DFT results

PBE0-D3(BJ) predicts that the gas-phase reaction ZrCl3(NMe2) → ZrCl2(NMe2) + Cl (remark: not checked against measurements) has a BDE at 298 K of 483.2 kJ/mol and a ΔrS(298 K, 1 bar) of 131 J/(mol K). PBE0-D3(BJ) gives the gas-phase reaction SiH3(SH) → SiH3 + SH (remark: not checked against measurements) a BDE at 298 K of 359.3 kJ/mol and a ΔrS(298 K, 1 bar) of 140 J/(mol K). PBE0-D3(BJ) gives the gas-phase reaction MnCp(CO)2(PH3) → MnCp(CO)2 + PH3 (remark: this method missed its lab check; a ground state's spin is unsure) a BDE at 298 K of 145.0 kJ/mol and a ΔrS(298 K, 1 bar) of 176 J/(mol K). CCSD(T)//PBE0-D3(BJ) gives the gas-phase reaction Ru(vtms)(CO)4 → Ru(vtms)(CO)3 + CO (vtms: vinyltrimethylsilane) a BDE at 298 K of 118.2 kJ/mol. PBE0-D3(BJ) predicts that the gas-phase reaction RhF2 → RhF + F (remark: not checked against measurements; spin-orbit coupling is treated only roughly) has a BDE at 298 K of 429.4 kJ/mol and a ΔrS(298 K, 1 bar) of 128 J/(mol K). ωB97M(2)//PBE0-D3(BJ) predicts that the gas-phase reaction HfH(NMe2)3 → HfH(NMe2)2 + NMe2 (remark: not checked against measurements) has a BDE at 298 K of 421.8 kJ/mol. ωB97M(2)//PBE0-D3(BJ) predicts that the gas-phase reaction ZnCl2(SMe2) → ZnCl2 + Me2S (remark: not checked against measurements) has a BDE at 298 K of 72.4 kJ/mol. ωB97M-V//PBE0-D3(BJ) predicts that the gas-phase reaction SbCl2(OSiMe3) → SbCl2 + OSiMe3 (remark: not checked against measurements) has a BDE at 298 K of 372.9 kJ/mol, a ΔrG (298 K, 1 bar) of 318 kJ/mol, a ΔrG (500 K, 1 bar) of 278 kJ/mol and a ΔrG (700 K, 1 bar) of 239 kJ/mol. PBE0-D3(BJ) predicts that the gas-phase reaction Ca(thd)2 → Ca(thd) + thd (thd: 2,2,6,6-tetramethyl-3,5-heptanedionato) (remark: not checked against measurements) has a BDE at 298 K of 509.9 kJ/mol and a ΔrS(298 K, 1 bar) of 225 J/(mol K). ωB97M-V//PBE0-D3(BJ) gives the gas-phase reaction Mg(NEt2)2 → Mg(NEt2) + NEt2 (remark: not checked against measurements) a BDE at 298 K of 306.2 kJ/mol, a ΔrG (298 K, 1 bar) of 253 kJ/mol, a ΔrG (500 K, 1 bar) of 214 kJ/mol and a ΔrG (700 K, 1 bar) of 175 kJ/mol. ωB97M(2)//PBE0-D3(BJ) predicts that the gas-phase reaction ZrI(NMe2)3 → Zr(NMe2)3 + I (remark: not checked against measurements) has a BDE at 298 K of 395.6 kJ/mol. ωB97M-V//PBE0-D3(BJ) gives the gas-phase reaction Hf(NMe2) → Hf + NMe2 (remark: not checked against measurements; spin-orbit coupling is treated only roughly) a BDE at 298 K of 335.8 kJ/mol, a ΔrG (298 K, 1 bar) of 297 kJ/mol, a ΔrG (500 K, 1 bar) of 270 kJ/mol and a ΔrG (700 K, 1 bar) of 244 kJ/mol. ωB97M-V//PBE0-D3(BJ) predicts that the gas-phase reaction MnBr3 → MnBr2 + Br has a BDE at 298 K of 95.1 kJ/mol, a ΔrG (298 K, 1 bar) of 64 kJ/mol, a ΔrG (500 K, 1 bar) of 42 kJ/mol and a ΔrG (700 K, 1 bar) of 20 kJ/mol. r2SCAN-D4//PBE0-D3(BJ) gives the gas-phase reaction Sb(tBu)Cl2 → SbCl2 + tBu a BDE at 298 K of 191.8 kJ/mol. PBE0-D3(BJ) gives the gas-phase reaction CuCl(NMe3) → CuCl + NMe3 (remark: this method missed its lab check) a BDE at 298 K of 175.7 kJ/mol and a ΔrS(298 K, 1 bar) of 153 J/(mol K). ωB97M-V//PBE0-D3(BJ) gives the gas-phase reaction TeH(SH) → TeH + SH (remark: not checked against measurements; spin-orbit coupling is treated only roughly) a BDE at 298 K of 208.1 kJ/mol, a ΔrG (298 K, 1 bar) of 172 kJ/mol, a ΔrG (500 K, 1 bar) of 147 kJ/mol and a ΔrG (700 K, 1 bar) of 122 kJ/mol. ωB97M-V//PBE0-D3(BJ) gives the gas-phase reaction Pt(guan)2 → Pt(guan) + guan (guan: N,N'-diisopropyl-2-dimethylamidoguanidinato) (remark: not checked against measurements) a BDE at 298 K of 455.9 kJ/mol, a ΔrG (298 K, 1 bar) of 380 kJ/mol, a ΔrG (500 K, 1 bar) of 329 kJ/mol and a ΔrG (700 K, 1 bar) of 279 kJ/mol. ωB97M(2)//PBE0-D3(BJ) gives the gas-phase reaction Al(CF3)Cl2 → AlCl2 + CF3 (remark: not checked against measurements) a BDE at 298 K of 319.2 kJ/mol. ωB97M(2)//PBE0-D3(BJ) predicts that the gas-phase reaction InH2(OSiMe3) → InH2 + OSiMe3 (remark: not checked against measurements) has a BDE at 298 K of 410.9 kJ/mol. CCSD(T)//PBE0-D3(BJ) predicts that the gas-phase reaction SiCp(OMe)3 → Si(OMe)3 + Cp (remark: not checked against measurements) has a BDE at 298 K of 338.1 kJ/mol. CCSD(T)//PBE0-D3(BJ) predicts that the gas-phase reaction TiH3 → TiH2 + H (remark: not checked against measurements) has a BDE at 298 K of 261.8 kJ/mol. ωB97M-V//PBE0-D3(BJ) predicts that the gas-phase reaction Ge(tBu)Cl3 → GeCl3 + tBu has a BDE at 298 K of 303.9 kJ/mol, a ΔrG (298 K, 1 bar) of 241 kJ/mol, a ΔrG (500 K, 1 bar) of 198 kJ/mol and a ΔrG (700 K, 1 bar) of 156 kJ/mol. PBE0-D3(BJ) predicts that the gas-phase reaction BH3 → BH2 + H (remark: not checked against measurements) has a BDE at 298 K of 423.9 kJ/mol and a ΔrS(298 K, 1 bar) of 120 J/(mol K). CCSD(T)//PBE0-D3(BJ) predicts that the gas-phase reaction Ru(PhEt)(cod) → Ru(PhEt) + cod (PhEt: ethylbenzene, cod: 1,5-cyclooctadiene) (remark: not checked against measurements) has a BDE at 298 K of 394.5 kJ/mol.